Computed values

1. α-quartz SiO2 (space group P3221), interstitial Si, charge +3, spin 1/2, about C1 symmetry, nucleus: O with 2 Si at 1.60 to 1.64 Å, 3.02 Å from the atom with the most spin: DD-PBE0 on HSE06 geometries (remark: this charge is never the stable one) isotropic hyperfine parameter a for ¹⁷O -28.3 MHz, uniaxial hyperfine constant b of the oxygen-17 nucleus (A∥ = a + 2b) -3.96 MHz, ¹⁷O quadrupole coupling constant -5.14 MHz, site spin magnetisation (Voronoi-cell integration) 0.036 electrons
2. ordered Hf0.5Zr0.5O2 (space group Pc, monoclinic), Al on the Zr site (Al(Zr)), polar orthorhombic phase, Hf and Zr in alternate (001) planes, charge +1, spin 1, about C1 symmetry, nucleus: O with 2 Hf at 2.02 to 2.21 Å and 1 Zr at 2.15 Å, 2.65 Å from the atom with the most spin: DD-PBE0 on HSE06 geometries (remark: a lower, rearranged state exists) isotropic hyperfine parameter a for ¹⁷O -4.53 MHz, uniaxial hyperfine constant b of the oxygen-17 nucleus (A∥ = a + 2b) -5.53 MHz, ¹⁷O quadrupole coupling constant 1.82 MHz, site spin magnetisation (Voronoi-cell integration) 0.064 electrons